Crystal; Method; Distance to the nearest Au atom (at the easiest hop's saddle) [Å]; Height above the clean surface's outermost atom (at the easiest hop's saddle) [Å]; Bader charge (at the easiest hop's saddle) [e]; Magnitude of its Hirshfeld spin moment (at the easiest hop's saddle) [μB]
isolated Mn adatom on Au(111) under 3% biaxial tensile strain; r²SCAN+rVV10; 2.51; 1.73; 0.88; 4.77